Simulation summary

We ran r²SCAN on CeAgAs2(112) in No. 129 and found that its r²SCAN adsorption energy of O is -0.52 eV, its E_ads of OOH (r2SCAN) is 2.12 eV and its E_ads(O) − E_ads(OOH) (r²SCAN) is -2.64 eV.

When BaMg(CO3)2 in No. 167 is calculated with HSE, the computed energy band gap is 6.24 eV.

When Ag2HgSnTe2Se2 in C2 is calculated with r²SCAN with spin-orbit coupling, the E_g (r2SCAN+SOC) is 0.04 eV.

We ran r²SCAN on LiTi2Ir3 in P4/mmm (remark: the magnetic order is undecided) and found that its maximum local moment m_max is 0.11 μ_B, its magnetisation μ_0M is 0.01 T, its absolute value of the spin polarization at E_F is 13 % and its magnetic energy difference ΔE = E_other − E_FM (lowest-energy other order) is 1 meV per magnetic atom.

When Ba2CdSe3(100) in No. 62 is calculated with r²SCAN+rVV10, the γ_surf is 0.70 J/m^2.

We ran r²SCAN on TaS4 in P4/mcc and found that its average volume per atom is 18.8 Å^3/atom.

When LiZr2N3 in No. 63 is calculated with the study of doping limits (r²SCAN, against HSE06's band edges), the n-type doping limit (E_CBM − E_F) is -0.97 eV.

We ran LDA on Ti6Ge5 in No. 72 and found that its bulk modulus K is 151 GPa.